Computed values

TaIr (Pmma), Sb substituting for Ta (site 1 of 2), 1 in 12 by GGA-PBEsol → electronic density of states near the Fermi level (within about 0.4 eV) 0.731 states/eV per atom
PdSn₆Bi₂ (#157), neutral missing Sn atom (2-fold site), supercell of 27 atoms by r²SCAN → electronic density of states near the Fermi level (within about 0.4 eV) 0.457 states/eV per atom
BaAu₂Ga₂ (#129), neutral missing Ga atom (5-fold site), supercell of 40 atoms by HSE → electronic density of states near the Fermi level (within about 0.4 eV) 0.435 states/eV per atom
alpha-molybdenum diboride (#191), Mo-site Al, sublattice concentration 1/8 by HSE → electronic density of states near the Fermi level (within about 0.4 eV) 0.330 states/eV per atom